Computed values

We ran r2SCAN meta-GGA on ZrHfSr2O6 (I4/m, #87) and found that its ion-clamped dielectric constant is 4.17, its minimum optical phonon frequency at q = 0 is -79 cm-1 and its highest zone-centre phonon wavenumber with the longitudinal-optical (LO) correction is 819 cm-1. We ran r2SCAN+rVV10 on RbCuSc2Se4 (Cmcm) and found that its cell volume per atom is 23.4 Å³ per atom.